Q: What does ωB97M-V//ωB97X-D3(BJ) give for gaseous ZnCl2(OH2) (name: aquadichlorozinc)?
A: The Zn 4s weight in the excess-electron MO of the fragmented anion is 57 %, the Cl 3p weight in the excess-electron MO of the fragmented anion is 23 %, the fraction of the fragmented anion's excess-electron orbital lying outside the occupied free-atom shells is 16 % and the rms radius of the added electron's orbital after fragmentation of the anion is 2.0 Å.